We ran r2SCAN on substitutional Ru solute on the Zr site at the (0001) deformation fault (I2) in zirconium (Zr) (space group #194) and found that its distance between ruthenium and its closest atom, for Ru on the site nearest the fault plane is 2.656 angstrom, its distance between Ru and its closest neighboring atom, far from the fault is 2.634 angstrom and its relaxation volume far from the fault is -10.1 Å^3.